Calculated properties

PBEsol predicts that BiBa2NbO6 (P4/mmm) has a formation energy per atom of -2.4 eV per atom.
PBE gives Au2SiPSb (Amm2) (remark: doubtful: it includes the strain energy of another functional's geometry) a formation energy per atom of 0.2 eV per atom.
PBE gives Hf2ZrCr2Si3 (Cmcm) a net magnetization of 0.0 μ_B/atom.
MACE-MPA-0 (machine-learned potential) predicts that Ti2Pt2GeSi (Pmn2_1) (+1% uniaxial strain along [010]) has an atomic volume of 15 Å^3/atom.
PBE predicts that tetragonal SrHfO3 (I4/mcm) (-1.6% biaxial strain in the (001) plane) has an electron effective mass m* of 0.65 mₑ.
PBEsol predicts that γ′-Ni3Ga has an atomic volume of 11 Å^3/atom.
r²SCAN gives GaAlN2 (P3m1) (+2% uniaxial strain along [0001]) a calculated minimum vertical band gap of 3.187 eV.
GFN1-xTB (tight binding) gives HfTi3C3N (R3m) (-1% biaxial strain in the (0001) plane) an atomic volume of 10 Å^3/atom.
PBEsol gives δ-niobium nitride (remark: without LO-TO splitting) a maximum zone-center phonon frequency (no LO-TO splitting) of 406 cm^-1.
PBE predicts that Mo4GaSe8 (F-43m) has a net magnetization of 0.1 μ_B/atom.
PET-OMat-S (machine-learned potential) predicts that MoIrO6 (P4/mmm) has an atomic volume of 14 Å^3/atom.
PBE gives barium iron tantalate (P4/mmm) (-2.4% uniaxial strain along [100]) (remark: not the ground state) a DOS near EF (about ±0.2 eV) of 0.230 states/eV per atom, a spin polarization around the Fermi energy of -56.19 %, a maximum spin magnetic moment on a single atom of 3.468 μ_B, a strain-induced change in total energy of 6.494 meV/atom and a uniaxial tensile stress (negative in compression) of -6.224 GPa.
PBE predicts that an atomically thin sheet of MnPTe3 has a mean nearest-neighbor separation of 2.525 Å, a thickness between the outermost atoms of 3.532 Å, a lattice constant a of 6.824 Å and an average Te-site bond length (first coordination sphere) of 2.516 Å.
LDA predicts that Pb2SnI6 (P-3m1) (+3% biaxial strain in the (0001) plane) has a softest optical mode frequency at q = 0 (negative if unstable) of 21.03 cm^-1.
PBE+D3(BJ) gives WMoS2Se2 (P-6m2) a bulk modulus of 61 GPa.
PBE gives RuPtPdNi (Pmmm) a DOS near EF (about ±0.2 eV) of 1.514 states/eV per atom.